Calculated properties

Calculations on WCl5 over hydroxylated h-La2O3(0001) (hexagonal, 10.0 OH per nm²) (adsorbed as the whole molecule, 0.83 per square nanometre) with r²SCAN+rVV10 (remark: one of several forms of this termination; the surface is metastable, as it has a lower form; a bond of the surface opens) yield a shortest bond from adsorbate Cl to surface La of 3.03 Å, a shortest bond from adsorbate W to surface O of 1.77 Å, a shortest hydrogen bond (O-H···Cl, from the surface's H to the acceptor) of 2.18 Å and a largest change in W-Cl bond length on adsorption of 0.299 Å.